Computed values

According to r²SCAN+U and HSE06, InGaCrF$_6$ in C2 has a static dielectric constant of 10. At the r²SCAN + spin-orbit coupling level, free holes in SrCl$_2$·6H$_2$O in P321 shows a Seebeck coefficient at 600 K (doping 1e+18 per cm³) of 762 μV/K, a Seebeck coefficient at 600 K (doping 1e+19 per cm³) of 564 μV/K, a Seebeck coefficient at 600 K (doping 1e+20 per cm³) of 366 μV/K and a Seebeck coefficient at 600 K (doping 1e+21 per cm³) of 170 μV/K. At the r²SCAN + spin-orbit coupling level, CdGaAsS in R3m (remark: The undoped crystal's own electrons and holes change the coefficient by 10 μV/K or more up to 10¹⁸ per cm³ at 900 K, and the second set's often at heavier doping and lower temperature too. Those values hang on the gap, and on giving electrons and holes the same relaxation time. r2SCAN usually makes a gap too narrow. HSE06 gives these bands a gap of 1.30 eV) shows a undoped Seebeck coefficient with scattering by density of states (600 K) of -765 μV/K and a undoped Seebeck coefficient with scattering by density of states (900 K) of -510 μV/K. At the r²SCAN+U level, manganese dihydrogen diphosphate in No. 15 (remark: without LO-TO splitting) shows a highest zone-center phonon frequency of 2869 cm⁻¹. According to r²SCAN+U, FeAs$_2$O$_6$ in C2/m (temperature: 600 K) has a lattice thermal conductivity of 8.0 W/(m K), an isotopically pure lattice thermal conductivity of 8.0 W/(m K), a lattice thermal conductivity in 100 nm grains of 6.3 W/(m K), a lattice thermal diffusivity of 2.2 mm²/s, an isochoric heat capacity of 3.66 MJ/(m³ K) and a heat capacity weighted anharmonic linewidth percent of frequency of 2.2. According to DFT-HSE06, åkermanite-type Sr$_2$CoSi$_2$O$_7$ has an electronic permittivity of 2.80, a refractive index of 1.67, a birefringence of 0.023, a reflectance below the gap of 0.064 and an electronic polarisability of 14.9 Å³ per formula unit. In experiments on Sr2CoSi2O7 (P-421m), the refractive index is 1.6766 (at 589 nm, greatest principal value). According to r²SCAN+rVV10 and r²SCAN, TeSe2 in C2 (remark: signs depend on the cell's orientation) has a piezoelectric strain coefficient (d34) of -0.6 pC/N and a piezoelectric strain coefficient (d36) of 17.1 pC/N. According to HSE06 + spin-orbit coupling, free holes in Cu$_2$CdSiTeS$_3$ in Cm has a Seebeck coefficient at 300 K (doping 1e+18 per cm³) of 589 μV/K, a Seebeck coefficient at 300 K (doping 1e+19 per cm³) of 392 μV/K, a Seebeck coefficient at 300 K (doping 1e+20 per cm³) of 203 μV/K and a Seebeck coefficient at 300 K (doping 1e+21 per cm³) of 65 μV/K. At the DFT-r2SCAN level, 4H-Au shows a plasma energy of 9.0 eV, a root mean square Fermi speed of 1.41 ×10⁶ m/s, a states of both spins at Fermi level of 0.27 per eV per atom, an electron phonon coupling lambda of 0.23, a transport electron phonon coupling of 0.22 and a phonon energy below which half of the transport coupling lies of 8.5 meV. In the lab, Au (Fm-3m) shows a plasma energy of 9 eV and an electron–phonon coupling constant of 0.13 (femtosecond pump-probe reflectivity). According to DFT-r2SCAN, TlSrVO$_4$ in P2$_1$2$_1$2$_1$ has a highest polar longitudinal frequency of 893 cm-1. According to r²SCAN+U, SrMgNiF$_6$ in P$\bar{3}$1c has a mean phonon frequency (Sr) of 137 cm-1, a mean phonon frequency (Mg) of 355 cm-1, a mean phonon frequency (Ni) of 238 cm-1 and a mean phonon frequency (F) of 287 cm-1. According to r²SCAN + spin-orbit coupling, AgCd$_2$AlTe$_4$ in I$\bar{4}$2m has a undoped conductivity over relaxation time (a, 900 K) of 0.0019 ×10¹⁸ per Ω m s and a undoped conductivity over relaxation time (c, 900 K) of 0.0019 ×10¹⁸ per Ω m s.